Task: estimate the r2SCAN for the defects, against the other code's G0W0 band edges result for ZnAu2O4 (Fddd, no. 70).
Answer: Fermi-level limit for hole doping measured upward from the one-shot GW valence band top 1.20 eV and depth of the n-type pinning level below the G₀W₀ quasiparticle CBM 0.24 eV

Q: What does r2SCAN for the defects, against the other code's G0W0 band edges give for La5Nd3O12 (P3m1, no. 156)?
A: The Fermi-level limit for hole doping measured upward from the one-shot GW valence band top is 1.49 eV.

Task: estimate the r2SCAN for the defects, against the other code's G0W0 band edges result for CsRb3InHf2ZrSbO12 (P3m1, no. 156).
Answer: Fermi-level limit for hole doping measured upward from the one-shot GW valence band top 2.68 eV and depth of the n-type pinning level below the G₀W₀ quasiparticle CBM 2.50 eV

Q: What does r2SCAN for the defects, against the other code's G0W0 band edges give for Ba2TiSnO6 (Fm-3m, no. 225)?
A: The Fermi-level limit for hole doping measured upward from the one-shot GW valence band top is 1.05 eV and the depth of the n-type pinning level below the G₀W₀ quasiparticle CBM is 1.22 eV.

Task: estimate the r2SCAN for the defects, against the other code's G0W0 band edges result for beta-TeO3.
Answer: Fermi-level limit for hole doping measured upward from the one-shot GW valence band top 1.33 eV and depth of the n-type pinning level below the G₀W₀ quasiparticle CBM -1.92 eV

Task: estimate the r2SCAN for the defects, against the other code's G0W0 band edges result for CsAcTa2O7 (P4/mmm, no. 123).
Answer: Fermi-level limit for hole doping measured upward from the one-shot GW valence band top 1.84 eV

Task: estimate the r2SCAN for the defects, against the other code's G0W0 band edges result for tetragonal PbTiO3 (P4mm, no. 99).
Answer: Fermi-level limit for hole doping measured upward from the one-shot GW valence band top 0.64 eV and depth of the n-type pinning level below the G₀W₀ quasiparticle CBM 0.58 eV

Task: estimate the r2SCAN for the defects, against the other code's G0W0 band edges result for In2SiO5 (C2/c, no. 15).
Answer: Fermi-level limit for hole doping measured upward from the one-shot GW valence band top 1.68 eV and depth of the n-type pinning level below the G₀W₀ quasiparticle CBM -1.18 eV

Task: estimate the r2SCAN for the defects, against the other code's G0W0 band edges result for Bi2O2(SO4) (C2/c).
Answer: Fermi-level limit for hole doping measured upward from the one-shot GW valence band top 1.61 eV

Q: What does r2SCAN+rVV10 for the defects, against the other code's G0W0 band edges give for InGaS2 (R3m, no. 160)?
A: The Fermi-level limit for hole doping measured upward from the one-shot GW valence band top is 0.50 eV and the depth of the n-type pinning level below the G₀W₀ quasiparticle CBM is -0.47 eV.

Task: estimate the r2SCAN for the defects, against the other code's G0W0 band edges result for BaPb2Hf2S7 (Cmc21).
Answer: Fermi-level limit for hole doping measured upward from the one-shot GW valence band top 0.61 eV and depth of the n-type pinning level below the G₀W₀ quasiparticle CBM -0.09 eV

Task: estimate the r2SCAN for the defects, against the other code's G0W0 band edges result for ZnZrSn5O13 (C2/m).
Answer: Fermi-level limit for hole doping measured upward from the one-shot GW valence band top 2.08 eV and depth of the n-type pinning level below the G₀W₀ quasiparticle CBM -0.98 eV